Calculated properties

an adlayer of CH on Mo(110), 1.12 nm² cell by rev-vdW-DF2 → average formation energy per adsorbed species at 14.3 per square nanometre, relative to CH4 and H2 in the gas phase 1.10 eV